First-principles data

Task: estimate the PBEsol result for cubic perovskite potassium tantalate (-4.5% uniaxial strain along [111]) (remark: doubtful).
Answer: hole effective mass (harmonic mean over directions) 1.493 mₑ

Q: What does PET-OMat-S (machine-learned potential) give for trigonal selenium?
A: The softest optical mode frequency at q = 0 (negative if unstable) is 83.13 cm-1.

Task: estimate the PBEsol result for a sheet of SnZrS4.
Answer: calculated lowest direct bandgap 0.858 eV

Task: estimate the HSE06@PBE result for hexagonal GeSb4Te7 (P-3m1) (-1.2% biaxial strain in the (0001) plane) (remark: doubtful: the step to a band edge, which was taken from another method's bands, may not hold here).
Answer: calculated lowest direct bandgap 0.368 eV

Q: What does PBEsol give for a nanosheet of cesium sulfide?
A: The average in-plane Young's modulus of the sheet is 8.59 N/m.

Q: What does PBE give for BaCrSb2 (I4/mmm)?
A: The crystal density is 5.901 g cm⁻³, the average nearest-neighbour interatomic distance is 3.044 Å, the a-axis lattice constant is 4.410 Å, the lattice parameter c is 25.05 Å and the ⟨d_NN⟩ (Cr site, 4-fold coordination) is 2.750 Å.

Task: estimate the PBE result for Ta3NbCN3 (Cm) (at 12 GPa).
Answer: average volume per atom 13 A^3/atom

Task: estimate the WC result for a sheet of GeSe (remark: doubtful).
Answer: average electron effective mass 0.12 mₑ

Q: What does PBE+D3(BJ) give for InGa3Te2Se2 (P3m1) (-2.4% biaxial strain in the (0001) plane)?
A: The calculated band gap is 0.6 eV.

Task: estimate the SevenNet-l3i5 (machine-learned potential) result for MnPt2Co9 (P-3m1).
Answer: C44 71.61 GPa, Poisson's ratio (Hill) 0.287, speed of sound (longitudinal, polycrystalline) 5.135 km s⁻¹, v_t (polycrystal) 2.808 km s⁻¹ and Debye temperature from elastic constants 411.5 K

Task: estimate the MACE-MPA-0 (machine-learned potential) result for cubic PbZrO3 (Pm-3m).
Answer: speed of sound (longitudinal, polycrystalline) 5.786 km s⁻¹, v_t (polycrystal) 3.088 km s⁻¹ and Debye temperature from elastic constants 417.4 K

Q: What does PBE give for W5Mo (Cmmm)?
A: The average volume per atom is 16 A^3/atom.

Task: estimate the PBE+rVV10L result for TaVCN (Pmm2) (-1.5% uniaxial strain along [100]).
Answer: electronic DOS in a window of about ±0.2 eV centered on the Fermi energy 0.664 states/eV per atom

Q: What does mBJ give for Zn4S3Se (Pm) (+1.5% uniaxial strain along [001])?
A: The average electron effective mass is 0.25 mₑ.

Task: estimate the PBE+D3(BJ) result for HfZr3Se8 (P-3m1) (-0.8% biaxial strain in the (0001) plane).
Answer: average volume per atom 24 A^3/atom

Task: estimate the LDA result for Fe2Co3Au3 (P4mm) (remark: doubtful: it includes the strain energy of another functional's geometry).
Answer: ΔE_f 0.2 eV per atom